{"compound": "dissociation of adsorbed NCCN into adsorbed CCN and N on Ru(10-15)", "method": "rev-vdW-DF2", "dTS(N-C), breaking bond [Å]": 1.94, "imaginary frequency of the transition state (magnitude, rigid slab) [1/cm]": 501, "Q_ads^TS (Bader, net) [e]": -1.88, "ZPE difference between transition state and initial state [eV]": -0.08}
{"compound": "elementary step CH3N(C)CH* + * → CH3NC* + CH* on Rh(111)", "method": "rev-vdW-DF2", "dTS(N-C), breaking bond [Å]": 1.80, "imaginary frequency of the transition state (magnitude, rigid slab) [1/cm]": 477, "Q_ads^TS (Bader, net) [e]": -0.45, "ZPE difference between transition state and initial state [eV]": -0.09}